DFT results

DFT-r2SCAN gives Al2CuTc [#123] a cell volume per atom of 13 Å³ per atom.